HSE06 run on Al2O3 on In0.5Ga0.5As(001) with As termination, As atom (bonded to 1 Ga at 2.46 Å, 1 Al at 2.51 Å and 1 In at 2.69 Å; 0.0 Å from the defect's centre; 0.8 Å into the In0.5Ga0.5As from the interface) at an As dangling bond (backed by one Al, one Ga and one In) (charge -1; 0.8 Å into the In0.5Ga0.5As from the interface) in a stack (remark: one small model of the interface; the alloy is an ordered stand-in) finished: ground-state IAO charge of As = -0.33 e
HSE06 run on HfO2 film on the GaAs(110) substrate, As atom (bonded to 1 H at 1.51 Å and 3 Ga at 2.44 to 2.52 Å; 1.3 Å into the GaAs from the interface) in a stack (remark: one small model of the interface) finished: ground-state IAO charge of As = -0.06 e